W-doped In2O3 (Ia-3, 6.25% of In sites substituted, 1.9×10²¹ cm⁻³), periodically repeated neutral dopants, site with 6 O neighbors and point symmetry 2, r2SCAN lattice constants of the pristine host, no SOC by LAK on r²SCAN geometries (remark: not checked against measurements; another form is close in energy, and other methods may prefer it) => Fermi energy EF above the conduction-band minimum (CBM) 1.583 eV
hydrogen at the coincidence-lattice interface of iridium (111) with the nitrogen-terminated (0001) face of WC-type TaN, 1.02 nm² of interface per solute atom, surface cell ratio 16:13, relative rotation 13.9°, residual TaN strain 2.7% / 2.7% by DFT (r2SCAN) (remark: this method missed its lab check; an idealized interface, with no sites tried inside the TaN; the fracture surfaces are metastable) => ΔW_sep per solute atom (Rice-Wang), solute on the Ir fracture surface, negative for embrittlement -0.62 eV, ΔW_sep per unit area, solute staying with the Ir slab on separation -0.10 J m-2
the gas-phase reaction Ru(tmm)(CO)2 + Si(CH3)(OSiH3)3 → Ru(Si(OSiH3)3)(CH3)(tmm)(CO)2, second reactant: a molecular model of a methyl; surface modeled: a low-k organosilicate; tmm: trimethylenemethane by PBE0-D3(BJ)//ωB97X-D3(BJ) (remark: not checked against measurements) => enthalpic barrier at 298 K from infinitely separated reactants along the singlet reaction path 25.7 kJ/mol
polar dissociation of an isolated Sn(O)H molecule to SnO⁺ and H⁻ by electron impact by PBE0-D3(BJ)//ωB97X-D3(BJ) (remark: not checked against measurements) => 0 K thermochemical limit for the reaction 9.72 eV
O-covered Mo(110) (0.50 ML, threefold sites, 2×1), Cl atom (in Cl4Ta; bonded to Ta, and to 2 Mo of the surface) of reacted TaCl5 (split into Cl4Ta (on Mo and O) and Cl (on Mo)), at a coverage of 0.89/nm² by r²SCAN on r²SCAN+rVV10 geometries (remark: other products may be lower) => ground-state partial charge on Cl from Bader analysis -0.58 e, Q_Bader of Cl (final state, incl. core-hole charge) -0.04 e, number of electrons gained by the adsorbate on core-hole formation from Bader analysis, which overestimates the charge transfer 0.61
fourth transition state in the aqueous cleavage of the Zr-O bond of Zr(OH)3-OZr(OH)3 (a cluster model of ZrO2) by HO2⁻ (keeping its O-O bond), 3 further explicit waters, etchant at 1 mol/L, a path on which the metal first binds the new group; at this point: 2 H transfers by B3LYP-D4/C-PCM => d(Zr–O) for the bond to the leaving group 2.095 angstrom, abs(ν_imag) 408 cm⁻¹
O-O dimer formed by self-trapped holes (peroxide, defect charge +2) in a-InGaZnO4 prepared at a cooling rate of 3 K/ps, within a few Å of an O site at the valence band maximum, originally coordinated to one Ga (1.82 Å) and three Zn (1.98, 2.02, 2.11 Å) by DD-PBE0 (remark: a learned potential made the glass; not checked against measurements, and a related check on crystals missed; a single hole may be bound too weakly; one site in one model) => effective correlation energy U -0.67 eV
GaAs (F-43m) with Mg on 3.7% of the Ga sites (8.1×10²⁰ cm⁻³), periodic array of neutral dopants, at the undoped r2SCAN lattice, no spin-orbit coupling by LAK on r²SCAN geometries (remark: not checked against measurements) => valence band maximum relative to the Fermi level in the undoped crystal with the same hole density and a uniform neutralising background 0.246 eV